Simulation summary

Calculations on YBC (P-6m2) with BEEF-vdW (remark: doubtful: the cell and its end members may not have kept one structure) yield an enthalpy of mixing ΔH_mix from the P6/mmm end members YB2 and YC2 of -95.33 meV per atom.